Simulation summary

BiAs₃ (R-3m, #166), neutral point defect v_{Bi}, 32-atom cell, As-rich by SevenNet-l3i5 (machine-learned potential) => E_form 0.70 eV
LiPoO2Br (P21/m), (010) surface, 8.2 Å film by HSEsol => electron affinity (EA) 3.37 eV
Cs2PtSSe (Imm2) by hybrid DFT (HSE06) => theoretical largest spacing between adjacent energy levels near the Fermi level 2.198 eV, theoretical HOMO-LUMO gap 2.198 eV
Ta₂Ni₃ (P4/nmm, #129), vanadium on the tantalum site (10-fold site), 1 in 16 by HISS => N(E) within ~0.4 eV of EF 0.301 states/eV per atom